First-principles data

According to GGA-PBEsol, Sr2Cu in Fm-3m (on the lattice of Sr2Rh) has a mean Fermi velocity of 3.769 10⁵ m/s, a Drude plasma energy (mean over directions) of 3.790 eV and a resistivity times mean free path, ρλ (mean over directions) of 13.99 10⁻¹⁶ Ω m².

At the SCAN level, Sc2PtAg in P4/mmm shows a mean Fermi velocity of 6.309 10⁵ m/s.

At the r²SCAN level, CsCl-type MnPd (under +1.8% shear between [110] and [001]) (remark: not the ground state; doubtful) shows a mean Fermi velocity of 5.474 10⁵ m/s.

According to LDA (VWN), Ti2VAu in P4/mmm has a mean Fermi velocity of 3.116 10⁵ m/s.

According to r²SCAN, ordered CuIn0.5Ga0.5 in P4/mmm (remark: doubtful) has a mean Fermi velocity of 8.792 10⁵ m/s.

According to LDA, HgHf2Ti in P4/mmm (at the lattice parameters of MgHf2Ti) has a mean Fermi velocity of 2.682 10⁵ m/s.

According to GGA-PBEsol, TaPd2 in Immm has a mean Fermi velocity of 5.297 10⁵ m/s.

At the LDA level, Pt3Al in P-6m2 (on the lattice of Au3Al) (remark: doubtful) shows a mean Fermi velocity of 5.488 10⁵ m/s.

At the r2SCAN-L level, Ti2S in P-3m1 (remark: doubtful) shows a mean Fermi velocity of 2.255 10⁵ m/s.

At the LDA level, ScLaAgCu in F-43m (remark: doubtful) shows a mean Fermi velocity of 2.743 10⁵ m/s.

According to MN15-L, RbSi (rubidium monosilicide) in P3m1 (remark: doubtful) has a mean Fermi velocity of 3.130 10⁵ m/s.

At the HSE level, gamma-CuTi-type AgTi (remark: doubtful) shows a mean Fermi velocity of 3.757 10⁵ m/s.

According to SCAN, ZrZnAl2 in P4/mmm (at the lattice parameters of ZrAuAl2) (remark: doubtful) has a mean Fermi velocity of 8.198 10⁵ m/s.

According to r2SCAN+SOC, AgInS2 (silver indium disulfide) in P3m1 (at the lattice parameters of AgInSe2) has a mean Fermi velocity of 2.509 10⁵ m/s.

At the WC level, In2Te in P-3m1 (remark: doubtful) shows a mean Fermi velocity of 7.177 10⁵ m/s.

At the BEEF-vdW level, Sn3C in R-3m (remark: doubtful) shows a mean Fermi velocity of 8.955 10⁵ m/s.

According to r2SCAN-L, CaCd2In in Fm-3m (remark: doubtful) has a mean Fermi velocity of 10.36 10⁵ m/s.

According to HISS, Ba3La in Cmmm (remark: doubtful) has a mean Fermi velocity of 2.613 10⁵ m/s.

According to GGA-PBEsol, L12 Pt3Ag in Pm-3m (-0.8% uniaxial strain along [001]) has a mean Fermi velocity of 4.324 10⁵ m/s, an energy relative to the unstrained cell of 0.352 meV/atom and a uniaxial stress, positive in tension of -0.926 GPa.

At the AM05 level, CrB-type zirconium monosilicide (remark: doubtful) shows a mean Fermi velocity of 4.934 10⁵ m/s.

According to HSE, YZrLi2 in Fm-3m (at the lattice parameters of YZrZn2) (remark: doubtful) has a mean Fermi velocity of 3.100 10⁵ m/s.

At the LDA level, 1T-palladium diselenide (remark: doubtful) shows a mean Fermi velocity of 5.877 10⁵ m/s.

According to GGA-PBEsol, Au3Cd in Pm-3m (remark: doubtful) has a mean Fermi velocity of 10.94 10⁵ m/s.

According to LDA, ordered Ba0.5Sr0.25Ca0.25 in Cmmm (remark: doubtful) has a mean Fermi velocity of 2.878 10⁵ m/s.